Calculated properties

| Crystal | System | Theory | Remark | net atomic charge of that O from Bader analysis [e] |
|---|---|---|---|---|
| O interstitial in amorphous Ga-Zn-O (Ga:Zn = 1:5) | charge -1, with O bonded to Zn at 2.00 Å, Zn at 2.03 Å, Zn at 2.16 Å, Zn at 2.35 Å | DFT-r2SCAN | a learned potential made the glass | -1.03 |
| interstitial O in amorphous In-Ga-Zn oxide (In:Ga:Zn = 4:2:3) | charge -1, with O bonded to Zn at 1.93 Å, Ga at 2.08 Å, In at 2.30 Å, In at 2.65 Å | DFT-r2SCAN | a learned potential made the glass | -1.04 |
| interstitial O in amorphous In-Ga-Zn oxide (In:Ga:Zn = 3:2:1) | charge -1, with O bonded to Zn at 1.97 Å, Zn at 2.16 Å, In at 2.46 Å | DFT-r2SCAN | a learned potential made the glass | -0.89 |
| O interstitial in amorphous In-Zn-O (In:Zn = 1:5) | charge -1, with O bonded to Zn at 1.92 Å, Zn at 1.92 Å, In at 2.10 Å, Zn at 2.41 Å | DFT-r2SCAN | a learned potential made the glass | -1.28 |
| O at an interstitial site in amorphous In-Ga-Zn oxide (In:Ga:Zn = 1:1:4 at. ratio) | defect charge state -1, first coordination shell of O: 2 Zn at 1.96 and 2.07 Å, 1 In at 2.14 Å | DFT-r2SCAN | a learned potential made the glass | -0.99 |
| interstitial O in amorphous Ga2O3 | charge -1, with O bonded to Ga at 1.84 Å, Ga at 1.94 Å | DFT-r2SCAN | a learned potential made the glass | -0.89 |
| interstitial O in amorphous InGaZnO4 of low density (5.24 g/cm³) | charge -1, with O bonded to Zn at 2.12 Å, In at 2.22 Å, In at 2.40 Å | DFT-r2SCAN | a learned potential made the glass | -0.85 |
| O at an interstitial site in amorphous In-Ga-Zn oxide (In:Ga:Zn = 2:1:2 at. ratio) | charge -1, with O bonded to Zn at 1.98 Å, In at 2.11 Å, In at 2.12 Å, Zn at 2.13 Å | DFT-r2SCAN | a learned potential made the glass | -1.28 |
| interstitial O in amorphous Ga-Zn oxide (Ga:Zn = 5:1) | charge -1, with O bonded to Ga at 1.89 Å, Ga at 2.30 Å | DFT-r2SCAN | a learned potential made the glass; a lower form of another sort isn't counted | -0.90 |
| O at an interstitial site in amorphous In-Ga-Zn oxide (In:Ga:Zn = 1:4:1 at. ratio) | charge -1, with O bonded to Ga at 1.86 Å, Ga at 1.93 Å, Zn at 2.04 Å, Ga at 2.10 Å | DFT-r2SCAN | a learned potential made the glass | -1.33 |
| O interstitial in amorphous In-Zn-O (In:Zn = 2:1) | charge -1, with O bonded to Zn at 1.99 Å, In at 2.23 Å, In at 2.26 Å, In at 2.29 Å | DFT-r2SCAN | a learned potential made the glass; a lower form of another sort isn't counted | -1.13 |
| interstitial O in amorphous In-Zn oxide (In:Zn = 1:2) | charge -1, with O bonded to Zn at 1.89 Å, Zn at 1.98 Å, Zn at 2.11 Å | DFT-r2SCAN | a learned potential made the glass | -0.95 |
| O interstitial in amorphous Ga-Zn-O (Ga:Zn = 2:1) | defect charge state -1, first coordination shell of O: 2 Zn at 1.98 and 2.04 Å, 1 Ga at 2.05 Å | DFT-r2SCAN | a learned potential made the glass | -0.97 |
| O at an interstitial site in amorphous In-Ga-Zn oxide (In:Ga:Zn = 1:3:2 at. ratio) | q = -1, O bound to Ga (2.05 Å), In (2.42 Å) and In (2.44 Å) | DFT-r2SCAN | a learned potential made the glass | -0.89 |
| interstitial O in amorphous In-Ga oxide (In:Ga = 1:5) | charge -1, with O bonded to Ga at 1.95 Å, Ga at 1.98 Å | DFT-r2SCAN | a learned potential made the glass | -0.83 |
| O interstitial in amorphous In-Ga-O (In:Ga = 1:1) | charge -1, with O bonded to Ga at 1.94 Å, Ga at 2.03 Å, In at 2.42 Å, In at 2.47 Å | DFT-r2SCAN | a learned potential made the glass | -1.07 |
| interstitial O in amorphous In-Ga-Zn oxide (In:Ga:Zn = 5:1:3) | charge -1, with O bonded to Zn at 1.94 Å, Zn at 1.95 Å, Zn at 2.11 Å, Zn at 2.12 Å | DFT-r2SCAN | a learned potential made the glass | -1.21 |
| interstitial O in amorphous In-Zn oxide (In:Zn = 1:3) | charge -1, with O bonded to Zn at 2.00 Å, Zn at 2.04 Å, Zn at 2.07 Å, Zn at 2.14 Å | DFT-r2SCAN | a learned potential made the glass | -1.12 |
| O at an interstitial site in amorphous In-Ga-Zn oxide (In:Ga:Zn = 2:3:1 at. ratio) | q = -1, O bound to Ga (1.99 Å), In (2.20 Å) and In (2.20 Å) | DFT-r2SCAN | a learned potential made the glass; a lower form of another sort isn't counted | -0.93 |
| O at an interstitial site in amorphous In-Ga-Zn oxide (In:Ga:Zn = 4:1:1 at. ratio) | q = -1, O bound to In (2.08 Å), In (2.12 Å) and In (2.29 Å) | DFT-r2SCAN | a learned potential made the glass | -1.09 |
| interstitial O in amorphous In-Ga-Zn oxide (In:Ga:Zn = 3:1:1) | charge -1, with O bonded to Ga at 1.90 Å, In at 2.15 Å, In at 2.24 Å | DFT-r2SCAN | a learned potential made the glass | -1.07 |
| interstitial O in amorphous In-Ga oxide (In:Ga = 2:1) | charge -1, with O bonded to Ga at 1.89 Å, In at 2.19 Å, In at 2.28 Å | DFT-r2SCAN | a learned potential made the glass | -1.05 |
| O at an interstitial site in amorphous In-Ga-Zn oxide (In:Ga:Zn = 3:1:2 at. ratio) | charge -1, with O bonded to Ga at 1.84 Å, In at 2.25 Å | DFT-r2SCAN | a learned potential made the glass | -0.91 |